First-principles data

| Formula | Symmetry | Case | Theory | Remark | Solute-vacancy binding energy (positive if they attract) [eV] |
|---|---|---|---|---|---|
| Al₃Ru₂ | I4/mmm, tetragonal | lanthanum diffusion via vacancies, substituting for Al, as a complex with a vacant Al site | RPBE on r²SCAN geometries | not checked against measurements | 1.43 |
| MoP | P6̄m2, hexagonal | manganese diffusion via vacancies, substituting for P, as a complex with a vacant P site | PBEsol on r²SCAN geometries | not checked against measurements | 0.01 |
| NiSi2 | Fm-3m | Ag migration by the vacancy mechanism, on Si's site, paired with a vacancy of Si | optB86b-vdW on r²SCAN geometries | not checked against measurements | -0.27 |
| AlIr | Pm3̄m, cubic | silver diffusion via vacancies, substituting for Al, as a complex with a vacant Al site | DFT-r2SCAN | not checked against measurements; the ideal crystal is unstable in this method; may not be converged with the cell's size | -0.27 |
| NbN | P-6m2 | Pd migration by the vacancy mechanism, on N's site, paired with a vacancy of N | DFT-r2SCAN | not checked against measurements; the host rearranges differently round the pair and the lone vacancy | 0.55 |
| TiC | Fm3̄m, cubic | rhodium diffusion via vacancies, substituting for C, as a complex with a vacant C site | RPBE on r²SCAN geometries | not checked against measurements | 0.47 |
| MoC | P6̄m2, hexagonal | bismuth diffusion via vacancies, substituting for C, as a complex with a vacant C site | optB86b-vdW on r²SCAN geometries | not checked against measurements | 0.41 |
| TiB₂ | P6/mmm, hexagonal | lanthanum diffusion via vacancies, substituting for Ti, as a complex with a vacant Ti site | optB86b-vdW on r²SCAN geometries | not checked against measurements; may not be converged with the cell's size | 0.34 |
| MoN | Pnma | Zn migration by the vacancy mechanism, on Mo's site, paired with a vacancy of Mo, axes b < c < a | DFT-r2SCAN | not checked against measurements; the perfect host can distort, which makes this less sure; a structure wasn't relaxed in its final electronic state | 0.48 |
| ZrN | Fm3̄m, cubic | antimony diffusion via vacancies, substituting for Zr, as a complex with a vacant Zr site | PBEsol on r²SCAN geometries | not checked against measurements | 0.27 |
| NbSi2 | P6222 | Rh migration by the vacancy mechanism, on Si's site, paired with a vacancy of Si | RPBE on r²SCAN geometries | not checked against measurements | 0.60 |
| Al₂Pt | Fm3̄m, cubic | copper diffusion via vacancies, substituting for Al, as a complex with a vacant Al site | optB86b-vdW on r²SCAN geometries | not checked against measurements | -0.01 |
| AlTi₂C | P6₃/mmc, hexagonal | tin diffusion via vacancies, substituting for Al, as a complex with a vacant Al site | DFT-r2SCAN | not checked against measurements | 0.17 |
| ZrC | Fm3̄m, cubic | nickel diffusion via vacancies, substituting for C, as a complex with a vacant C site | PBEsol on r²SCAN geometries | not checked against measurements | 0.17 |
| AlRh | Pm3̄m, cubic | cadmium diffusion via vacancies, substituting for Al, as a complex with a vacant Al site | DFT-r2SCAN | not checked against measurements | -0.04 |
| TiN | Fm3̄m, cubic | bismuth diffusion via vacancies, substituting for Ti, as a complex with a vacant Ti site | optB86b-vdW on r²SCAN geometries | not checked against measurements | 0.48 |
| WSi2 | I4/mmm | Os migration by the vacancy mechanism, on W's site, paired with a vacancy of W | optB86b-vdW on r²SCAN geometries | not checked against measurements; may not be converged with the cell's size | 0.26 |
| NbC | Fm-3m | Os migration by the vacancy mechanism, on C's site, paired with a vacancy of C | PBEsol on r²SCAN geometries | not checked against measurements; the ideal crystal is unstable in this method | 0.03 |
| VN | P6̄m2, hexagonal | cadmium diffusion via vacancies, substituting for N, as a complex with a vacant N site | optB86b-vdW on r²SCAN geometries | not checked against measurements; a structure wasn't relaxed in its final electronic state; the host rearranges differently round the pair and the lone vacancy | 1.20 |
| Ta2C | P-3m1 | Ga migration by the vacancy mechanism, on Ta's site, paired with a vacancy of Ta | optB86b-vdW on r²SCAN geometries | not checked against measurements | 0.75 |
| TiSi | Pnma, orthorhombic | silver diffusion via vacancies, substituting for Ti, with an Ti vacancy partner, cell setting b < c < a | optB86b-vdW on r²SCAN geometries | not checked against measurements | 0.34 |
| Nb₄N₃ | I4/mmm, tetragonal | gold diffusion via vacancies, substituting for Nb, as a complex with a vacant Nb site | DFT-r2SCAN | not checked against measurements | 0.94 |
| TiSi₂ | Fddd, orthorhombic | antimony diffusion via vacancies, on the Si sublattice, in a pair with one Si vacancy, cell setting with a < b < c | PBEsol on r²SCAN geometries | not checked against measurements | 0.51 |
| Al₂Cu | I4/mcm, tetragonal | vanadium diffusion via vacancies, substituting for Al, as a complex with a vacant Al site | DFT-r2SCAN | not checked against measurements | 0.59 |